Computed values

Formula; Symmetry; System; Method; Surface energy [J/m2]
Nd2AuSi3 (neodymium gold silicide); Imm2; (112) slab; r²SCAN; 1.07
scheelite-type lithium scandium tetrafluoride(112) slab; -; -; r²SCAN; 0.54
ThCr2Si2-type BaPd2As2(103) slab; -; -; r2SCAN+rVV10; 0.71
Pd6P (palladium phosphide); I4/mmm; (001) slab; r²SCAN; 1.49
Ba3Nb8O13 (barium niobium oxide); Cmmm; (010) slab; r2SCAN+rVV10; 1.39
CdI (cadmium iodide); C2/m; (11-2) slab; r2SCAN+D4; 0.15
ZrPt intermetallic; Pmma; (110) slab; r2SCAN+rVV10; 1.81
Tl2Pb5Bi2Te10 (thallium lead bismuth telluride); R-3m; (0001) slab; r²SCAN; 0.05
LaLuSe3 (lanthanum lutetium selenide); Cmcm; (001) slab; r2SCAN+rVV10; 0.86
osmium digermanide(20-1) slab; C2/m; -; r2SCAN+rVV10; 1.48
thorium monosilicide(111) slab; Cmcm; -; GGA-PBE; 1.14
TaRuH (tantalum ruthenium hydride); Pmma; (001) slab, same facet, different termination; r2SCAN+rVV10; 1.86
PaOS(001) slab; P4/nmm; -; GGA-PBE; 0.39
RhSi2; Fm-3m; (331) surface; GGA-PBE; 1.21
CsTi3Bi2Sb3 (cesium titanium bismuth antimonide); P6_3/mmc; (0001) slab; r2SCAN+rVV10; 0.28
HgSnCl6; P312; (21-30) surface; r2SCAN+rVV10; 0.27
La3Mg3Ni2Zn intermetallic; P-62m; (0001) slab, non-spin-polarized; r²SCAN; 0.97
AcZnSi (actinium zinc silicide); I4_1md; (110) slab; r²SCAN; 1.04
BaRu2B2 (barium ruthenium boride); Fddd; (101) slab; r²SCAN; 1.12
PrFe4P12; Im-3; (110) surface, no spin; r²SCAN; 1.62
NaTi3P4; R-3m; (01-18) surface; r²SCAN; 0.68
GaTeCl; Pnnm; (010) surface; r2SCAN+rVV10; 0.13
ZnMo6S8; P1; (001) surface; r²SCAN; 0.44
RhBe; Pm-3m; (310) surface; r²SCAN; 2.53